Relaxed structures from a DFT study of cleavage through a sheet of Mn on Ir sites in the (111) plane of Ir (Fm-3m); 3.91 Mn per nm² or 1 per 4 primitive cells of the plane, neutral cell, cut between atomic planes 2.22 Å apart

They can include metastable forms, forms that only their symmetry keeps from distorting, and reference structures, such as a clean host or a free molecule. Many lattices were held, and may come from another functional. Learned potentials proposed many of the starting structures, and made any amorphous part.

A slab (27 Ir and 1 Mn atoms, net moment 3.3 μB), relaxed in r2SCAN with the first 4 atoms held:
28
Lattice="5.4355 0 0 2.7177 4.7073 0 0 0 25.8" pbc="T T F"
Ir 1.359 0.784 12.907
Ir 4.077 0.784 12.907
Ir 2.718 3.138 12.907
Ir 5.436 3.138 12.907
Ir 1.359 0.784 6.302
Ir 4.077 0.785 6.304
Ir 2.72 3.137 6.304
Ir 5.435 3.137 6.304
Ir 2.719 1.569 8.463
Ir 5.435 1.569 8.463
Ir 4.077 3.921 8.463
Ir 6.795 3.922 8.467
Ir 1.359 2.353 10.675
Ir 4.077 2.353 10.682
Ir 2.718 4.707 10.675
Ir 5.436 4.707 10.675
Ir 2.717 1.568 15.138
Ir 5.437 1.568 15.138
Ir 4.077 3.924 15.138
Ir 6.795 3.922 15.109
Ir 0.005 0.002 17.343
Ir 2.713 0.002 17.343
Ir 1.359 2.347 17.343
Ir 4.077 2.353 17.369
Ir 4.077 0.796 19.505
Ir 2.729 3.132 19.505
Ir 5.426 3.132 19.505
Mn 1.359 0.784 19.707

A periodic cell of the crystal with a sheet of the guest (Ir27Mn, net moment 3.6 μB), relaxed in r2SCAN:
{"group": "R-3m", "cell": {"a": 5.435, "c": 46.63}, "sites": [["Ir", "6c", 0, 0, 0.1428], ["Ir", "6c", 0, 0, 0.2862], ["Ir", "6c", 0, 0, 0.4289], ["Ir", "9e", 0, 0.5, 0], ["Ir", "18h", 0, 0.5, 0.1428], ["Ir", "18h", 0.0002, 0.5001, 0.5716], ["Ir", "18h", 0.0008, 0.5004, 0.2859], ["Mn", "3a", 0, 0, 0]]}
